1. hexagonal Mg₉Si₅ [#176], Au(Mg) center (4-fold site), 1 out of 18: TM density of states within about 0.4 eV of the Fermi level 0.222 states/eV per atom
2. karelianite (divanadium trioxide): GAM density of states within about 0.4 eV of the Fermi level 0.716 states/eV per atom, spin polarisation near the Fermi level 99.33 %, largest spin moment on one atom 1.981 μB [experimental value: ordered moment = 1.2 μB (for V)]
3. rhombohedral RbCsO [#160]: HSE06 computed smallest direct gap 2.176 eV
4. monoclinic Ti₅Hf₇N₁₆ [#6]: LDA (remark: doubtful: it includes the strain energy of another functional's geometry) energy of mixing from Hf3N4 and Ti3N4 in the Pnma structure 23.99 meV/atom